| Formula | Symmetry | System | Functional | Remark | Isotropic component of the ¹⁷⁷Hf hyperfine tensor [MHz] | Dipolar ¹⁷⁷Hf hyperfine coupling constant T (A∥ = a_iso + 2T) [MHz] |
|---|---|---|---|---|---|---|
| monoclinic HfO2 | P21/c | Sn on Hf's site next to interstitial N, charge 0, spin 1/2, about C1 symmetry, nucleus: Hf with 6 O at 2.03 to 2.23 Å and 1 N at 2.41 Å, 2.41 Å from the atom with the most spin | DD-PBE0 on HSE06 geometries | the isotropic part lacks core polarization | 40.5 | 5.52 |
| ordered Hf0.5Zr0.5O2 | Pc | (Mg_{Hf} + Ta_{Hf}) complex, polar orthorhombic phase, Hf and Zr in alternate (001) planes, charge 0, spin 1/2, about C1 symmetry, nucleus: Hf with 7 O at 2.02 to 2.27 Å, 2.27 Å from the atom with the most spin | r²SCAN on HSE06 geometries | the isotropic part lacks core polarization | -15.7 | -0.80 |
| HfSiO4 | I41/amd | B on Si's site next to Y on Hf's site, charge -1, spin 1/2, about Cs symmetry, nucleus: Hf with 8 O at 2.10 to 2.26 Å, 4.19 Å from the atom with the most spin | PBEsol on HSE06 geometries | the isotropic part lacks core polarization | 21.0 | 4.82 |